TiHfSSe3 (P3m1, No. 156) by PBEsol -> density of states within about 0.2 eV of the Fermi level 0.167 states/eV per atom
delafossite silver indium oxide, uniaxially strained by -1% along [11-20] by WC -> energy relative to the unstrained cell 0.572 meV/atom, uniaxial stress, positive in tension -1.235 GPa
AgCu4Sn (F-43m, No. 216) by LDA -> density of states within about 0.2 eV of the Fermi level 0.384 states/eV per atom
Na2YAgI5Br (P1, No. 1) by revM06 -> calculated smallest direct gap 5.828 eV